Calculated properties

Q: What does r2SCAN give for Hf2(CN2)N2 in P-3m1?
A: The density is 8.21 g/cm³, the energy above competing phases is -41 meV/atom and the cohesive energy is 6.94 eV/atom.